Compound, Symmetry, Case, Method, Result
LaHBrI, "P-3m1, #164", in the YHBrI lattice, rev-vdW-DF2, elastic stiffness c33 57.09 GPa; elastic stiffness c44 11.16 GPa; ν (Hill average) 0.295
AlTaN2O, P4mm, at 10 GPa, HSE06 hybrid DFT, elastic stiffness c33 97.14 GPa; elastic stiffness c44 22.43 GPa; ν (Hill average) 0.310; polycrystalline longitudinal sound velocity 5.456 km s⁻¹; transverse elastic wave velocity in the polycrystal 2.861 km s⁻¹; Debye temperature from elastic constants 408.2 K
InCuMg2S4, "I-42m, #121", -, GGA-PBEsol, elastic stiffness c33 82.63 GPa; elastic stiffness c44 29.87 GPa; ν (Hill average) 0.357; polycrystalline longitudinal sound velocity 5.259 km s⁻¹; transverse elastic wave velocity in the polycrystal 2.482 km s⁻¹; Debye temperature from elastic constants 298.4 K
V7Ni, I4/mmm, -, GGA-PBEsol, elastic stiffness c33 312.0 GPa; elastic stiffness c44 56.35 GPa; ν (Hill average) 0.351; polycrystalline longitudinal sound velocity 6.565 km s⁻¹; transverse elastic wave velocity in the polycrystal 3.148 km s⁻¹; Debye temperature from elastic constants 453.4 K